Calculated properties

According to r²SCAN+rVV10, ZnGa2ZrN4 in No. 160 has a cell volume per atom of 11.8 Å^3/atom. At the r2SCAN level, HfSb in No. 198 shows a ⟨ε_2^inter⟩ (λ = 800–2500 nm) of 17.3, an average C_abs/V of a small sphere in water (λ = 700–1350 nm) of 5.4 μm² per μm³ and an average C_abs/V of a small sphere in water (λ = 400–700 nm) of 11.3 μm² per μm³. According to HSE06, α-NaFeO2-type SrHfN2 has a computed direct gap E_g^dir of 1.86 eV. At the r²SCAN, of the electrons alone, at long wavelengths level, RbIO2F2 in No. 29 shows a birefringence δ of 0.075 and an index of refraction of 1.644.